Simulation summary

Calculations on a (111)-oriented slab of In (indium metal) (thickness of about 8 Å, with substitution of the outermost In by Au) with DFT-PBE yield a work function Φ of 4.00 eV.
Calculations on Ge2BiSbTe5(010) surface (#8) (9.1 Å thick film) with LAK yield a work function Φ of 4.51 eV.
With DFT-r2SCAN, we obtain for AlCuRhNi(110) surface (#25) (4.3 Å thick film) a work function Φ of 4.92 eV.
With DFT-PBE, we obtain for TiZrSi4(010) surface (#38) (3.6 Å thick film) a work function Φ of 4.40 eV.
With DFT-PBEsol, we obtain for Y5Gd(010) surface (#38) (3.6 Å thick film) a work function Φ of 2.83 eV.
With DFT-PBE, we obtain for a (110) film of PtGa (about 10 Å thick, with Al for the outermost Ga) a work function Φ of 4.61 eV.
With DFT-r2SCAN, we obtain for the (010) surface of NiAl3 (Pnma) (3.7 Å film) a work function Φ of 4.21 eV.
Calculations on trigonal strontium digermanide(11-20) surface (10.3 Å thick film) with DFT (LDA) yield a work function Φ of 3.77 eV.